Relaxed structures from a DFT study of interstitial Co at the basal ⟨a⟩ edge dislocation in Co (P63/mmc)

They can include metastable forms and reference structures, such as a clean host or a free molecule. Learned potentials proposed many of the starting structures, and made any amorphous part.

The defect in the perfect supercell (Co257, net moment 424.5 μB), relaxed in RPBE with the first 12 atoms held:
257
Lattice="20.1267 0 0 10.0633 16.312 0 0 0 8.7151" pbc="T T T"
Co 18.869 10.195 0.726
Co 21.385 10.195 0.726
Co 10.063 4.078 1.453
Co 20.127 12.234 1.453
Co 20.127 10.195 2.905
Co 8.805 4.078 3.631
Co 18.869 10.195 5.084
Co 21.385 10.195 5.084
Co 10.063 4.078 5.81
Co 20.127 12.234 5.81
Co 20.127 10.195 7.263
Co 8.805 4.078 7.989
Co 28.58 13.728 0.649
Co 6.32 2.045 0.729
Co 8.818 2.042 0.722
Co 11.316 2.043 0.718
Co 3.832 2.058 0.738
Co 13.819 2.054 0.709
Co 16.33 2.074 0.703
Co 21.49 2.221 0.657
Co 3.781 6.128 0.725
Co 6.293 6.109 0.728
Co 8.809 6.112 0.729
Co 11.323 6.111 0.726
Co 13.836 6.121 0.723
Co 16.354 6.123 0.73
Co 18.867 6.126 0.729
Co 21.389 6.134 0.734
Co 6.257 10.133 0.703
Co 8.8 10.141 0.729
Co 11.329 10.174 0.725
Co 13.844 10.187 0.731
Co 16.357 10.193 0.727
Co 23.889 10.188 0.728
Co 13.889 14.235 0.73
Co 16.381 14.261 0.73
Co 18.875 14.267 0.723
Co 21.369 14.271 0.718
Co 23.849 14.268 0.709
Co 26.297 14.284 0.705
Co 18.926 1.96 0.761
Co 11.377 14.245 0.759
Co 29.519 15.617 0.801
Co 12.549 0.004 1.441
Co 15.006 0.01 1.426
Co 17.411 0.057 1.423
Co 12.574 4.082 1.45
Co 17.615 4.061 1.444
Co 7.592 -0.002 1.458
Co 10.068 0 1.45
Co 2.549 4.121 1.479
Co 5.05 4.085 1.46
Co 7.556 4.077 1.455
Co 15.085 4.091 1.45
Co 20.121 4.105 1.453
Co 5.023 8.139 1.464
Co 7.542 8.13 1.459
Co 10.068 8.143 1.457
Co 12.582 8.15 1.457
Co 15.096 8.156 1.453
Co 17.611 8.165 1.452
Co 20.123 8.161 1.452
Co 22.64 8.161 1.454
Co 10.071 12.154 1.458
Co 12.59 12.215 1.455
Co 15.108 12.219 1.461
Co 17.618 12.229 1.455
Co 22.625 12.229 1.453
Co 25.113 12.22 1.451
Co 12.841 16.259 1.469
Co 15.21 16.31 1.473
Co 7.421 12.005 1.575
Co 0.657 0.469 1.893
Co 2.522 2.038 2.916
Co 5.048 2.039 2.913
Co 7.561 2.039 2.906
Co 10.065 2.04 2.9
Co 12.572 2.043 2.893
Co 15.082 2.049 2.886
Co 17.601 2.055 2.909
Co 5.032 6.109 2.91
Co 7.549 6.106 2.912
Co 10.067 6.107 2.907
Co 12.579 6.116 2.904
Co 15.089 6.127 2.905
Co 17.602 6.134 2.898
Co 20.129 6.135 2.914
Co 22.652 6.152 2.914
Co 10.061 10.178 2.92
Co 12.58 10.193 2.909
Co 15.097 10.192 2.91
Co 17.611 10.198 2.907
Co 22.643 10.196 2.907
Co 25.163 10.189 2.905
Co 12.612 14.246 2.929
Co 10.089 14.279 2.878
Co 15.115 14.267 2.916
Co 17.622 14.268 2.907
Co 20.125 14.27 2.901
Co 22.628 14.271 2.897
Co 25.132 14.271 2.889
Co 27.667 14.291 2.875
Co 7.555 10.112 2.961
Co 20.097 2.241 3.065
Co 18.904 0.008 3.523
Co 11.315 0 3.626
Co 13.812 0.003 3.617
Co 16.308 0.001 3.587
Co 3.786 4.071 3.641
Co 6.296 4.072 3.636
Co 11.319 4.075 3.63
Co 13.828 4.081 3.627
Co 16.335 4.092 3.62
Co 18.825 4.151 3.643
Co 6.276 8.127 3.639
Co 8.815 8.126 3.636
Co 11.326 8.148 3.632
Co 13.837 8.159 3.632
Co 16.351 8.163 3.632
Co 18.864 8.166 3.631
Co 21.382 8.165 3.633
Co 23.899 8.166 3.637
Co 8.8 12.24 3.628
Co 11.32 12.232 3.632
Co 13.845 12.229 3.641
Co 16.359 12.233 3.636
Co 18.87 12.232 3.633
Co 21.378 12.232 3.632
Co 23.887 12.229 3.634
Co 18.886 16.31 3.636
Co 3.862 0.001 3.681
Co 21.421 4.131 3.65
Co 26.385 12.23 3.658
Co 16.399 16.309 3.651
Co 11.508 16.23 3.862
Co 26.397 14.263 5.047
Co 3.792 2.038 5.092
Co 6.305 2.036 5.088
Co 8.813 2.038 5.081
Co 11.317 2.04 5.075
Co 13.824 2.044 5.069
Co 18.853 2.037 5.125
Co 1.293 2.061 5.131
Co 16.329 2.062 5.064
Co 3.778 6.122 5.085
Co 6.291 6.104 5.091
Co 8.806 6.101 5.09
Co 11.324 6.111 5.082
Co 13.834 6.121 5.08
Co 16.349 6.129 5.081
Co 21.387 6.139 5.099
Co 18.869 6.152 5.094
Co 6.282 10.182 5.092
Co 8.812 10.188 5.102
Co 11.326 10.189 5.087
Co 13.84 10.192 5.089
Co 16.354 10.198 5.086
Co 23.9 10.197 5.085
Co 11.315 14.229 5.147
Co 13.839 14.272 5.111
Co 16.361 14.27 5.09
Co 18.872 14.27 5.082
Co 21.377 14.271 5.076
Co 23.885 14.27 5.07
Co 28.937 14.288 5.061
Co 17.561 0.002 5.654
Co 10.067 -0.002 5.808
Co 12.565 -0.001 5.797
Co 15.067 0.002 5.779
Co 2.529 4.097 5.821
Co 5.037 4.073 5.815
Co 7.551 4.069 5.811
Co 12.575 4.079 5.806
Co 15.087 4.091 5.804
Co 17.603 4.107 5.8
Co 20.119 4.1 5.796
Co 7.548 8.138 5.801
Co 10.064 8.135 5.803
Co 5.03 8.15 5.815
Co 12.579 8.154 5.811
Co 15.093 8.16 5.809
Co 17.605 8.166 5.813
Co 20.126 8.17 5.811
Co 22.644 8.167 5.81
Co 10.065 12.231 5.799
Co 12.588 12.221 5.822
Co 15.101 12.234 5.814
Co 17.614 12.233 5.812
Co 22.637 12.233 5.809
Co 25.15 12.227 5.826
Co 27.661 12.233 5.793
Co 10.092 16.307 5.785
Co 15.137 16.309 5.835
Co 17.635 16.31 5.818
Co 2.575 0.004 5.932
Co 12.565 2.042 7.25
Co 15.064 2.053 7.244
Co 22.627 14.269 7.248
Co 25.13 14.269 7.236
Co 27.639 14.304 7.205
Co 5.057 2.043 7.27
Co 7.561 2.038 7.263
Co 10.064 2.04 7.256
Co 2.558 2.057 7.272
Co 17.542 2.133 7.255
Co 20.165 2.099 7.267
Co 5.033 6.108 7.263
Co 7.55 6.106 7.263
Co 10.067 6.107 7.263
Co 12.58 6.114 7.258
Co 15.09 6.133 7.258
Co 17.61 6.125 7.266
Co 20.119 6.134 7.267
Co 22.655 6.147 7.265
Co 10.095 10.133 7.259
Co 7.524 10.151 7.257
Co 12.587 10.187 7.269
Co 15.101 10.193 7.265
Co 17.613 10.198 7.264
Co 22.64 10.197 7.263
Co 25.15 10.196 7.262
Co 10.014 14.296 7.324
Co 12.578 14.275 7.303
Co 15.106 14.267 7.272
Co 17.619 14.268 7.263
Co 20.124 14.27 7.256
Co 18.748 0.196 7.662
Co 16.298 0.007 7.933
Co 8.834 12.074 7.876
Co 3.826 0.002 8.016
Co 11.314 0 7.98
Co 13.809 0.002 7.964
Co 3.78 4.089 8
Co 6.295 4.077 7.99
Co 11.318 4.078 7.987
Co 13.828 4.087 7.983
Co 16.331 4.119 7.989
Co 18.866 4.075 7.999
Co 21.389 4.155 7.963
Co 6.286 8.123 7.985
Co 8.804 8.132 7.984
Co 11.326 8.134 7.993
Co 13.836 8.157 7.99
Co 16.351 8.158 7.99
Co 18.866 8.164 7.99
Co 21.383 8.163 7.988
Co 23.904 8.163 7.992
Co 11.319 12.233 7.988
Co 13.84 12.22 7.99
Co 16.356 12.229 7.991
Co 18.87 12.232 7.989
Co 21.381 12.232 7.987
Co 23.898 12.229 7.988
Co 26.436 12.231 8.005
Co 16.388 16.308 7.996
Co 18.883 16.309 7.988
Co 1.248 0.032 8.062

The defect in the perfect supercell (Co257, net moment 424.5 μB), relaxed in RPBE with the first 10 atoms held:
257
Lattice="20.1267 0 0 10.0633 16.312 0 0 0 8.7151" pbc="T T T"
Co 18.869 10.195 0.726
Co 10.063 4.078 1.453
Co 10.063 2.039 2.905
Co 20.127 10.195 2.905
Co 8.805 4.078 3.631
Co 18.869 10.195 5.084
Co 10.063 4.078 5.81
Co 10.063 2.039 7.263
Co 20.127 10.195 7.263
Co 8.805 4.078 7.989
Co 28.274 13.803 0.286
Co 21.513 2.265 0.605
Co 6.31 2.043 0.727
Co 8.811 2.042 0.727
Co 11.317 2.044 0.725
Co 3.821 2.052 0.729
Co 13.826 2.054 0.718
Co 16.344 2.057 0.724
Co 18.863 2.119 0.722
Co 3.783 6.132 0.715
Co 6.294 6.111 0.725
Co 8.81 6.112 0.727
Co 11.322 6.108 0.727
Co 13.837 6.116 0.726
Co 16.351 6.122 0.723
Co 18.866 6.129 0.722
Co 21.392 6.142 0.721
Co 8.812 10.167 0.726
Co 11.318 10.211 0.735
Co 13.848 10.181 0.729
Co 16.358 10.19 0.729
Co 21.376 10.195 0.724
Co 23.883 10.187 0.719
Co 26.384 10.151 0.7
Co 16.385 14.269 0.739
Co 18.865 14.272 0.729
Co 21.341 14.274 0.721
Co 23.786 14.274 0.706
Co 26.155 14.326 0.709
Co 11.526 14.212 0.755
Co 13.929 14.263 0.753
Co 12.553 0.011 1.449
Co 15.045 0.038 1.449
Co 17.558 0.028 1.418
Co 15.089 4.085 1.448
Co 20.134 4.131 1.45
Co 7.543 8.138 1.445
Co 12.579 8.149 1.449
Co 22.613 12.227 1.45
Co 25.101 12.214 1.441
Co 10.008 12.312 1.418
Co 9.483 14.969 1.366
Co 5.085 0.004 1.47
Co 7.566 0.003 1.462
Co 10.059 0.005 1.456
Co 0.353 0.546 1.539
Co 5.045 4.084 1.451
Co 7.553 4.077 1.452
Co 12.576 4.08 1.452
Co 17.604 4.098 1.455
Co 22.676 4.139 1.476
Co 5.025 8.143 1.454
Co 10.066 8.146 1.45
Co 15.097 8.151 1.456
Co 17.61 8.162 1.453
Co 20.123 8.161 1.451
Co 22.64 8.163 1.451
Co 7.443 12.05 1.522
Co 12.603 12.197 1.477
Co 15.114 12.219 1.471
Co 17.617 12.229 1.462
Co 20.115 12.231 1.457
Co 12.7 16.299 1.475
Co 27.688 14.24 2.829
Co 2.497 2.041 2.89
Co 5.035 2.043 2.907
Co 7.553 2.041 2.908
Co 12.578 2.043 2.903
Co 17.615 2.039 2.906
Co 15.094 2.052 2.905
Co 5.029 6.109 2.902
Co 7.55 6.109 2.906
Co 10.067 6.109 2.904
Co 12.582 6.114 2.904
Co 15.097 6.115 2.905
Co 17.607 6.139 2.901
Co 20.129 6.14 2.911
Co 22.647 6.149 2.909
Co 7.544 10.117 2.932
Co 10.067 10.198 2.895
Co 12.602 10.153 2.906
Co 15.105 10.185 2.911
Co 17.614 10.195 2.907
Co 22.637 10.195 2.904
Co 25.153 10.183 2.894
Co 15.124 14.27 2.93
Co 17.619 14.272 2.915
Co 20.114 14.275 2.906
Co 22.609 14.276 2.898
Co 25.108 14.27 2.878
Co 20.099 2.201 3.021
Co 12.635 14.265 2.961
Co 10.185 14.081 3.227
Co 6.307 0.003 3.646
Co 8.81 0.002 3.639
Co 11.315 0.004 3.632
Co 13.828 0.005 3.622
Co 3.783 4.076 3.632
Co 6.294 4.074 3.631
Co 11.319 4.074 3.63
Co 13.832 4.079 3.629
Co 16.346 4.085 3.625
Co 18.837 4.141 3.636
Co 21.41 4.122 3.638
Co 6.278 8.124 3.629
Co 8.814 8.138 3.627
Co 11.323 8.147 3.629
Co 13.843 8.139 3.636
Co 16.353 8.159 3.636
Co 18.866 8.165 3.632
Co 21.383 8.167 3.631
Co 23.9 8.164 3.632
Co 11.39 12.141 3.639
Co 8.77 12.174 3.627
Co 16.368 12.23 3.645
Co 18.869 12.233 3.638
Co 21.372 12.235 3.631
Co 23.876 12.229 3.624
Co 26.375 12.216 3.622
Co 26.42 16.309 3.59
Co 28.983 16.287 3.569
Co 3.805 0.003 3.659
Co 13.869 12.219 3.651
Co 11.36 16.281 3.692
Co 26.359 14.268 4.96
Co 1.273 2.04 5.103
Co 3.783 2.044 5.069
Co 6.297 2.038 5.085
Co 8.81 2.04 5.084
Co 11.32 2.04 5.083
Co 13.833 2.038 5.08
Co 18.868 2.041 5.097
Co 16.346 2.052 5.072
Co 3.776 6.121 5.079
Co 6.289 6.104 5.084
Co 8.806 6.102 5.083
Co 11.328 6.106 5.081
Co 13.84 6.112 5.085
Co 16.355 6.119 5.083
Co 18.869 6.138 5.092
Co 21.385 6.134 5.094
Co 6.278 10.175 5.073
Co 8.814 10.172 5.098
Co 11.33 10.165 5.094
Co 13.846 10.181 5.09
Co 16.358 10.193 5.089
Co 21.381 10.203 5.083
Co 23.896 10.199 5.079
Co 13.866 14.27 5.115
Co 16.368 14.273 5.098
Co 18.866 14.274 5.087
Co 21.362 14.275 5.076
Co 23.86 14.275 5.058
Co 28.906 14.276 5.108
Co 11.371 14.269 5.239
Co 17.619 0.043 5.746
Co 2.536 0.009 5.849
Co 5.048 0.002 5.825
Co 7.557 0.002 5.819
Co 10.062 0.002 5.812
Co 12.573 0.002 5.804
Co 15.095 0 5.783
Co 2.525 4.09 5.803
Co 5.034 4.074 5.809
Co 7.549 4.07 5.81
Co 12.579 4.074 5.808
Co 15.093 4.08 5.806
Co 17.607 4.084 5.808
Co 20.121 4.084 5.793
Co 5.028 8.15 5.809
Co 7.546 8.133 5.795
Co 10.064 8.12 5.8
Co 12.584 8.143 5.814
Co 15.098 8.151 5.814
Co 17.609 8.161 5.812
Co 20.127 8.171 5.805
Co 22.642 8.168 5.803
Co 10.079 12.235 5.77
Co 12.604 12.21 5.83
Co 15.109 12.228 5.826
Co 17.616 12.233 5.819
Co 20.12 12.234 5.813
Co 22.628 12.236 5.806
Co 25.142 12.234 5.802
Co 27.641 12.211 5.763
Co 10.059 16.295 5.834
Co 27.489 14.354 7.03
Co 2.548 2.042 7.237
Co 7.512 10.141 7.244
Co 22.597 14.275 7.243
Co 25.071 14.271 7.212
Co 5.046 2.043 7.261
Co 7.556 2.039 7.263
Co 12.575 2.039 7.258
Co 15.088 2.044 7.253
Co 17.613 2.041 7.263
Co 20.133 2.032 7.267
Co 5.033 6.105 7.257
Co 7.551 6.106 7.26
Co 10.069 6.106 7.263
Co 12.582 6.109 7.262
Co 15.096 6.114 7.262
Co 17.607 6.124 7.263
Co 20.119 6.146 7.258
Co 22.657 6.145 7.255
Co 10.108 10.12 7.252
Co 12.597 10.18 7.274
Co 15.105 10.192 7.267
Co 17.614 10.197 7.265
Co 22.636 10.2 7.258
Co 25.147 10.2 7.253
Co 12.625 14.271 7.307
Co 15.121 14.27 7.278
Co 17.618 14.272 7.269
Co 20.111 14.274 7.259
Co 10.028 14.264 7.371
Co 8.835 12.031 7.83
Co 21.378 4.16 7.933
Co 3.801 0.001 8.006
Co 6.306 0.001 7.998
Co 8.809 0.002 7.994
Co 11.312 0.004 7.987
Co 13.819 0.005 7.979
Co 16.321 0.026 7.965
Co 3.77 4.083 7.99
Co 6.29 4.076 7.987
Co 11.321 4.074 7.988
Co 13.836 4.08 7.985
Co 16.353 4.08 7.985
Co 18.872 4.094 7.975
Co 6.281 8.12 7.98
Co 8.804 8.137 7.98
Co 11.331 8.138 7.997
Co 13.844 8.145 7.99
Co 16.354 8.156 7.991
Co 18.866 8.165 7.988
Co 21.384 8.166 7.982
Co 23.901 8.163 7.984
Co 11.332 12.217 7.985
Co 13.851 12.224 8.008
Co 16.361 12.23 8.001
Co 18.868 12.233 7.994
Co 21.372 12.233 7.988
Co 23.885 12.233 7.981
Co 26.41 12.234 7.978
Co 11.327 16.291 8.023
Co 28.906 16.307 8.014

The defect in the perfect supercell (Co257, net moment 424.5 μB), relaxed in RPBE with the first 16 atoms held:
257
Lattice="20.1267 0 0 10.0633 16.312 0 0 0 8.7151" pbc="T T T"
Co 8.805 6.117 0.726
Co 11.321 6.117 0.726
Co 10.063 4.078 1.453
Co 20.127 12.234 1.453
Co 10.063 2.039 2.905
Co 10.063 6.117 2.905
Co 20.126 14.273 2.905
Co 18.869 12.234 3.631
Co 8.805 6.117 5.084
Co 11.321 6.117 5.084
Co 10.063 4.078 5.81
Co 20.127 12.234 5.81
Co 10.063 2.039 7.263
Co 10.063 6.117 7.263
Co 20.126 14.273 7.263
Co 18.869 12.234 7.989
Co 3.759 2.036 0.749
Co 6.291 2.041 0.73
Co 8.807 2.042 0.726
Co 11.32 2.042 0.726
Co 13.837 2.042 0.732
Co 3.788 6.122 0.726
Co 6.296 6.114 0.727
Co 13.832 6.114 0.728
Co 16.34 6.121 0.728
Co 18.823 6.195 0.721
Co 21.433 6.197 0.719
Co 6.28 10.166 0.723
Co 8.808 10.174 0.73
Co 11.32 10.173 0.73
Co 13.848 10.166 0.723
Co 16.35 10.208 0.723
Co 18.869 10.21 0.728
Co 21.386 10.212 0.727
Co 23.905 10.209 0.723
Co 11.397 14.16 0.722
Co 28.86 14.161 0.723
Co 13.874 14.26 0.722
Co 16.371 14.272 0.724
Co 18.875 14.274 0.725
Co 21.38 14.276 0.727
Co 23.884 14.273 0.725
Co 26.383 14.26 0.724
Co 16.369 2.036 0.752
Co 18.905 2.01 0.764
Co 21.35 2.01 0.763
Co 10.067 16.028 1.05
Co 20.131 4.304 1.253
Co 5.032 4.084 1.448
Co 20.126 8.183 1.449
Co 7.529 12.16 1.445
Co 12.596 12.16 1.445
Co 15.114 16.31 1.45
Co 7.56 0.001 1.451
Co 10.061 0.002 1.452
Co 12.564 0.003 1.452
Co 7.55 4.078 1.45
Co 12.574 4.079 1.451
Co 15.093 4.084 1.45
Co 17.63 4.074 1.468
Co 22.625 4.076 1.464
Co 7.545 8.148 1.453
Co 10.062 8.146 1.454
Co 12.579 8.147 1.453
Co 5.029 8.151 1.456
Co 15.096 8.15 1.457
Co 17.601 8.202 1.45
Co 22.651 8.204 1.45
Co 10.063 12.219 1.461
Co 15.1 12.226 1.456
Co 17.613 12.238 1.452
Co 22.639 12.239 1.453
Co 25.151 12.227 1.456
Co 12.552 16.299 1.475
Co 25.138 16.31 1.453
Co 27.704 16.298 1.48
Co 2.478 2.013 2.924
Co 7.557 2.044 2.903
Co 12.569 2.045 2.905
Co 17.644 2.012 2.928
Co 5.044 2.054 2.901
Co 15.082 2.054 2.903
Co 20.12 2.853 2.913
Co 5.046 6.121 2.908
Co 7.554 6.114 2.905
Co 12.574 6.114 2.906
Co 15.082 6.12 2.909
Co 17.574 6.195 2.879
Co 20.127 6.165 2.913
Co 22.681 6.195 2.877
Co 7.546 10.177 2.913
Co 10.064 10.183 2.91
Co 12.582 10.177 2.913
Co 15.098 10.189 2.902
Co 17.61 10.207 2.908
Co 20.128 10.203 2.909
Co 22.644 10.209 2.907
Co 25.156 10.19 2.901
Co 27.609 14.149 2.854
Co 12.646 14.152 2.853
Co 10.063 14.308 2.924
Co 15.129 14.259 2.902
Co 17.627 14.271 2.904
Co 22.628 14.272 2.905
Co 25.125 14.259 2.903
Co 20.117 0.748 2.967
Co 3.928 0.026 3.623
Co 6.349 0.001 3.634
Co 8.818 0.001 3.632
Co 11.304 0.001 3.632
Co 13.773 0.002 3.636
Co 16.194 0.026 3.626
Co 3.821 4.071 3.622
Co 6.309 4.081 3.632
Co 8.809 4.079 3.631
Co 11.314 4.079 3.632
Co 13.814 4.081 3.634
Co 16.302 4.07 3.625
Co 6.291 8.15 3.633
Co 8.805 8.148 3.631
Co 11.318 8.147 3.631
Co 13.833 8.149 3.633
Co 16.34 8.175 3.644
Co 18.863 8.181 3.636
Co 21.39 8.18 3.637
Co 23.911 8.176 3.643
Co 8.807 12.22 3.632
Co 11.318 12.222 3.631
Co 13.857 12.203 3.647
Co 16.36 12.232 3.634
Co 21.38 12.239 3.632
Co 23.89 12.232 3.634
Co 26.393 12.203 3.647
Co 18.681 4.302 3.742
Co 21.566 4.302 3.733
Co 11.737 16.015 3.848
Co 28.507 16.012 3.857
Co 1.258 2.014 5.047
Co 3.79 2.049 5.089
Co 6.299 2.041 5.084
Co 8.81 2.042 5.083
Co 11.318 2.041 5.084
Co 13.828 2.042 5.087
Co 16.336 2.048 5.092
Co 18.867 2.012 5.051
Co 6.291 6.113 5.085
Co 13.836 6.113 5.087
Co 16.358 6.115 5.081
Co 23.897 6.116 5.078
Co 18.879 6.196 5.138
Co 21.376 6.194 5.136
Co 6.283 10.171 5.088
Co 8.802 10.175 5.088
Co 11.326 10.175 5.088
Co 13.845 10.171 5.088
Co 16.351 10.207 5.087
Co 18.867 10.211 5.09
Co 21.388 10.211 5.088
Co 23.904 10.208 5.087
Co 13.835 14.278 5.07
Co 16.361 14.275 5.082
Co 18.874 14.273 5.083
Co 21.381 14.275 5.084
Co 23.895 14.276 5.083
Co 26.421 14.279 5.072
Co 8.821 14.158 5.173
Co 11.308 14.161 5.172
Co 10.062 16.296 5.724
Co 5.08 -0.001 5.828
Co 7.568 0.002 5.816
Co 10.062 0.002 5.814
Co 12.555 0.003 5.816
Co 15.043 -0.001 5.832
Co 2.545 4.071 5.839
Co 5.043 4.079 5.816
Co 7.554 4.076 5.812
Co 12.57 4.076 5.812
Co 15.08 4.079 5.818
Co 17.577 4.07 5.844
Co 20.124 4.075 5.785
Co 5.032 8.146 5.814
Co 7.546 8.144 5.811
Co 10.062 8.143 5.809
Co 12.578 8.144 5.811
Co 15.092 8.145 5.814
Co 17.594 8.181 5.815
Co 20.126 8.202 5.818
Co 22.657 8.182 5.815
Co 10.063 12.167 5.825
Co 12.604 12.198 5.814
Co 15.101 12.241 5.813
Co 17.613 12.242 5.812
Co 22.64 12.244 5.811
Co 25.151 12.242 5.814
Co 27.648 12.198 5.815
Co 2.624 0.026 5.896
Co 17.497 0.029 5.903
Co 20.127 2.033 7.24
Co 5.031 2.04 7.275
Co 7.551 2.04 7.264
Co 12.576 2.041 7.265
Co 15.097 2.04 7.278
Co 2.518 2.059 7.28
Co 17.611 2.059 7.284
Co 5.035 6.114 7.262
Co 7.549 6.108 7.263
Co 12.578 6.108 7.263
Co 15.093 6.114 7.263
Co 17.6 6.131 7.268
Co 20.128 6.123 7.29
Co 22.654 6.131 7.266
Co 7.544 10.174 7.269
Co 10.064 10.152 7.274
Co 12.585 10.173 7.269
Co 15.098 10.191 7.26
Co 17.609 10.208 7.266
Co 20.129 10.22 7.272
Co 22.645 10.211 7.266
Co 25.157 10.192 7.259
Co 12.609 14.245 7.274
Co 27.647 14.245 7.276
Co 10.065 14.275 7.315
Co 15.107 14.273 7.256
Co 17.62 14.276 7.261
Co 22.637 14.279 7.261
Co 25.149 14.274 7.258
Co 1.309 0.016 7.891
Co 18.816 0.014 7.896
Co 6.31 0.002 7.994
Co 8.811 0.002 7.992
Co 11.312 0.002 7.992
Co 13.813 0.003 7.997
Co 3.784 4.085 8.012
Co 6.295 4.074 7.989
Co 8.807 4.077 7.989
Co 11.316 4.077 7.99
Co 13.829 4.075 7.991
Co 16.34 4.084 8.016
Co 18.851 4.074 7.958
Co 21.401 4.073 7.956
Co 6.286 8.145 7.988
Co 8.801 8.14 7.989
Co 11.323 8.14 7.989
Co 13.838 8.144 7.988
Co 16.349 8.161 7.994
Co 18.869 8.182 7.977
Co 21.384 8.182 7.977
Co 23.902 8.163 7.993
Co 8.806 12.198 7.974
Co 11.32 12.198 7.973
Co 13.845 12.217 7.994
Co 16.355 12.239 7.988
Co 21.385 12.247 7.989
Co 23.897 12.24 7.989
Co 26.407 12.217 7.994
Co 13.872 16.308 8.04
Co 26.38 16.308 8.044
